Calculated properties

Task: estimate the DFT-HSE06 result for SrLa2Br8 (C2/m).
Answer: theoretical direct band gap 4.37 eV, theoretical band gap with SOC 4.22 eV and theoretical direct band gap with SOC 4.26 eV